DFT results

compound; space group; theory; result
trigonal CrTi₃S₆; P-31c; r2SCAN; (ρλ)_max (worst transport axis) 126 ×10⁻¹⁶ Ω m²
orthorhombic SrYAl₆; Pmm2; r2SCAN; (ρλ)_max (worst transport axis) 27.1 ×10⁻¹⁶ Ω m²
trigonal Ba₆RhPdIn; P312; r2SCAN; (ρλ)_max (worst transport axis) 77.0 ×10⁻¹⁶ Ω m²
rhombohedral Sr₃PtO₆; R-3; r2SCAN; "(ρλ)_max (worst transport axis) 70.4 ×10⁻¹⁶ Ω m²; spin polarization of the current -100 %"